When CdZn5O6 (space group R32) is calculated with DFT-HSE06, the atomic volume is 12.2 Å3/atom. When BiCaBaBr (space group R-3m) is calculated with DFT (LDA), the calculated E_gap is 1.69 eV. When NaCsBr2 (space group R-3m) (at 3 GPa) is calculated with DFT-PBEsol, the low-frequency dielectric constant is 5.4. We ran AM05 on AgPd2Sc (space group P4/mmm) and found that its DOS near EF (about ±0.2 eV) is 0.370 states/eV per atom and its average electron speed at the Fermi level is 2.393 10⁵ m/s.